Computed values

* Ge3C5 in Cm: PET-OMAD-S+D3(BJ) (machine-learned potential) (remark: doubtful: the cell and its end members may not have kept one structure) energy of mixing from Ge and C in the P63/mmc structure 645.8 meV/atom